compound & case & functional & remark & dissociation energy at 0 K [eV] \\
\hline
gas-phase dissociation AsH(OMe)⁺ → AsH⁺ + OCH3 & - & ωB97M-V//ωB97X-D3(BJ) & not checked against measurements & 4.28 \\
the gas-phase dissociation PtI3⁻ → PtI2⁻ + I & - & ωB97M-V//ωB97X-D3(BJ) & not checked against measurements; includes a large, rough spin-orbit shift & 1.53 \\
gas-phase dissociation AcOnBu⁻ (in loosely held pieces) → CH3CH2CH2CH2O⁻ + CH3CO & parent molecule: butyl acetate & ωB97M-V//ωB97X-D3(BJ) & not checked against measurements; the ion is at best metastable & 2.30 \\
the gas-phase dissociation SO2F⁻ → SOF + O⁻ & - & ωB97M-V//ωB97X-D3(BJ) & not checked against measurements & 6.01 \\